DFT results

compound, case, theory, remark, result
reaction TiI4* + SiCl3* → TiI3* + SiCl3I* on Si-terminated C49-TiSi2(021) (axes a < c < b), -, r²SCAN+rVV10//rev-vdW-DF2, this method puts whole depositions too far uphill; the surface itself rearranges, ΔE_rxn (species adsorbed separately) 0.98 eV
amorphous Si3N4 with 4.3 NH2 and 4.3 NH per nm², "reaction C2H7ClNSi* + H* → C2H8ClNSi at a full inhibitor layer of dichlorodimethylsilane (bound by SiMe2Cl2 + H* → SiC2H6Cl* + HCl; 2.6 per nm²), 1.16 nm² cell", optB88-vdW//r²SCAN+rVV10, r2SCAN+rVV10 missed its lab check on layers' densities and losses; its edge-sharing tetrahedra may be unusually reactive; one patch of a glass that a learned potential made; the slab has a lower form, ΔE_rxn (separated products) 3.45 eV